Computed values

* Al3P2As in Imm2, +1.6% biaxial strain in the (001) plane, other dimensions held: GGA-PBEsol elastic strain energy 5.920 meV/atom, avg. in-plane stress (+ = tension) 2.749 GPa
* Ca2AsPS6 in R3, -0.5% biaxial strain in the (0001) plane: r2SCAN+D3(BJ) elastic strain energy 0.349 meV/atom, avg. in-plane stress (+ = tension) -0.466 GPa
* monoclinic Pb$_3$S$_2$Se in C2/c, no. 15, ε$_{biax}$ = -0.8% in the (001) plane: r²SCAN elastic strain energy 0.892 meV/atom, avg. in-plane stress (+ = tension) -0.653 GPa
* tetragonal ordered Ga$_{0.4}$Al$_{0.6}$N in I4/mmm, no. 139, [110], [001] shear strain component = +1.2%: GGA-PBEsol elastic strain energy 1.037 meV/atom, shearing stress (τ) 3.162 GPa
* tetragonal LaFe$_2$C$_2$ in I4/mmm, no. 139, +4.5% (001) biaxial strain, out-of-plane dimension fixed: MACE-MPA-0 (machine-learned potential) elastic strain energy 47.01 meV/atom, avg. in-plane stress (+ = tension) 13.12 GPa
* rhombohedral Mg$_2$Pb$_3$S$_5$ in R-3m, no. 166, -2% [1-100] uniaxial strain: GGA-PBEsol elastic strain energy 1.980 meV/atom, uniaxial stress (tension positive) -1.415 GPa
* SnTiO3 in P21/m, -1.2% biaxial strain in the (010) plane: rVV10 elastic strain energy 1.139 meV/atom, avg. in-plane stress (+ = tension) -1.055 GPa
* Cu2SiS3 in Cmc21, +2% uniaxial strain along [100], other dimensions held: SG4 elastic strain energy 2.696 meV/atom, uniaxial stress (tension positive) 2.751 GPa